{"formula": "amorphous multicomponent oxide with In, Ga and Zn cations in a mole ratio of 3:1:1", "case": "O atom (bonded to 3 In and 1 Ga; 2.78 Å from the defect) at an O vacancy holding one H (charge -1; as H on metal; the missing O was bonded to 2 In and 2 Zn; nearest metals Ga at 1.6 Å, In at 1.6 Å, Zn at 2.1 Å, Ga at 3.2 Å and Zn at 3.4 Å)", "xc": "LAK on r2SCAN geometries", "remark": "such values missed their lab check; a learned potential made the glass; it may ionize in a larger cell; metals trap two of the electrons, and in HSE06 such forms are almost never as stable as charge +1; the sign means little, as η is near 1", "C_Q (e²qQ/h) of ¹⁷O [MHz]": -1.16}